Simulation summary

At the r²SCAN on r²SCAN+rVV10 geometries level, a surface Ta atom (bonded to H and 10 Ta, and to Si of the adsorbate; 0.1 Å above the adsorbate-free surface's top heavy atom; Ta-Ta 2.77 to 3.61 Å, Ta-adsorbate Si 2.54 Å; one of 2 alike) beside reacted Si2H6 (split into H2Si2 (on Ta) and 4 × H (on Ta)) on adsorbate-free Ta(110) (surface concentration Γ = 0.81 nm⁻²) (remark: other products may be lower) shows a net Bader charge of the tantalum atom in the ground state of 0.19 e and a Ta Bader charge (core-hole state, incl. hole charge) of -0.57 e.